First-principles data

| crystal | space group | system | theory | remark | surface energy [J/m²] |
|---|---|---|---|---|---|
| Pb2SSe | P4/mmm | (110) surface, 6.0 Å film | LDA | - | 0.26 |
| cubic cesium silicofluoride(110) surface | Fm-3m | 9.4 Å thick film | LDA | doubtful: it includes the strain energy of another functional's geometry | 0.25 |
| monoclinic C6NbTi2W3(010) surface | C2/m | 13.8 Å thick film | PBE | doubtful: it includes the strain energy of another functional's geometry | 2.87 |
| rhombohedral RhTi(11-20) surface | R-3m | 5.9 Å thick film | PBE | doubtful: it includes the strain energy of another functional's geometry | 1.72 |
| orthorhombic yttrium orthochromite(100) surface | - | 11.2 Å thick film | MACE-MPA-0 (machine-learned potential) | not the ground state | 1.43 |
| rutile-type CaBr2 | P42/mnm | (001) surface, 8.8 Å film | r2SCAN | - | 0.34 |
| rhombohedral ordered TiPtGe0.5Si0.5(11-20) surface | R3m | 10.4 Å thick film | optB86b-vdW | doubtful: it includes the strain energy of another functional's geometry | 2.27 |
| Bi3SbS2Te4 | Cm | (010) surface, 6.3 Å film | LDA | - | 0.52 |